Calculated properties

Crystal & Space group & Case & Theory & Remark & Result \\
\hline
ZB indium phosphide & - & H in an interstitial position, total spin moment of 1 μB in the 0 charge state and 0 μB in the -1 charge state, with a metastable structure in the 0 charge state & DD-r2SCAN & one charge is never the lowest (negative U); from an extrapolated curve; such barriers missed their lab check, and real ones can be far lower & ΔE_b for hole capture, q = -1 (classical, from potential energy curves along the configuration coordinate) 0.02 eV \\
monoclinic hafnium oxide & No. 14 & pair made of H in an interstitial position and a substitutional C impurity at the O site, O site in a shell of 3 Hf, mean radius 2.08 Å, charge states +2 and +1 with net moments of 1 μB and 0 μB respectively & DD-r2SCAN & it has rearranged away from the named sites; one charge is never the lowest (negative U); such barriers missed their lab check, and real ones can be far lower & ΔE_b for electron capture, q = +2 (classical, from potential energy curves along the configuration coordinate) 1.65 eV; electron capture barrier from Marcus theory (initial charge state +2) 1.27 eV \\
beta-gallium oxide & No. 12 & oxygen divacancy, first O site 3-coordinate by Ga, mean 1.91 Å, second O site 3-coordinate by Ga, mean 1.87 Å, spin-only moments 0 μB (charge +2) and 1 μB (charge +1) & DD-r2SCAN & one charge is never the lowest (negative U); from an extrapolated curve; such barriers missed their lab check, and real ones can be far lower & ΔE_b for electron capture, q = +2 (classical, from potential energy curves along the configuration coordinate) 0.00 eV; electron capture barrier from Marcus theory (initial charge state +2) 0.00 eV \\
zinc-blende SiGe & - & substitutional Y impurity at the Si site, alloy with ordered site occupancy, spin-only moment 1 μ_B at charge state 0, 0 μ_B at charge state -1 & HISS & from an extrapolated curve; such barriers missed their lab check, and real ones can be far lower & ΔE_b for hole capture, q = -1 (classical, from potential energy curves along the configuration coordinate) 0.24 eV \\
α-alumina & No. 167 & O vacancy, spin-polarized, total moment 1 μB at charge state -1 and 0 μB at charge state -2 & DD-r2SCAN & one charge is never the lowest (negative U); a lower electronic state was found; such barriers missed their lab check, and real ones can be far lower & ΔE_b for electron capture, q = -1 (classical, from potential energy curves along the configuration coordinate) 0.05 eV; electron capture barrier from Marcus theory (initial charge state -1) 0.04 eV \\
IGZO & No. 10 & pair made of an O vacancy and a substitutional Mg impurity at the Zn site, ordered cations, at the O site with nearest neighbours 3 In + 1 Zn (d_avg = 2.12 Å), spin moment 0 μB in the +2 charge state and 1 μB in the +1 charge state & DD-r2SCAN & one charge is never the lowest (negative U); the pair isn't bound at some charges; from an extrapolated curve; such barriers missed their lab check, and real ones can be far lower & ΔE_b for electron capture, q = +2 (classical, from potential energy curves along the configuration coordinate) 0.00 eV; electron capture barrier from Marcus theory (initial charge state +2) 0.00 eV; Marcus barrier height for hole trapping at the defect with charge +1 1.17 eV \\
hexagonal gallium nitride & - & Pt in an interstitial position, spin-polarized, total moment 1 μB at charge state +1 and 0 μB at charge state 0 & r2SCAN meta-GGA & from an extrapolated curve; such barriers missed their lab check, and real ones can be far lower & ΔE_b for hole capture, q = 0 (classical, from potential energy curves along the configuration coordinate) 0.02 eV \\
diamond cubic silicon & No. 227 & pair made of H in an interstitial position and Ag at a substitutional site, spin-polarized, total moment 1 μB at charge state -1 and 0 μB at charge state -2 & HISS & this level is far from its measurements; such barriers missed their lab check, and real ones can be far lower & ΔE_b for electron capture, q = -1 (classical, from potential energy curves along the configuration coordinate) 0.01 eV; electron capture barrier from Marcus theory (initial charge state -1) 0.02 eV \\